{"compound": "Ta2Ru5SnB2", "space_group": "No. 127", "method": "DFT-r2SCAN", "field gradient Vzz (B) [×10²¹ V/m²]": 0.27, "field gradient's asymmetry (B)": 0.64, "quadrupole coupling size (B) [MHz]": 0.262, "highest NQR line (B) [MHz]": 0.140}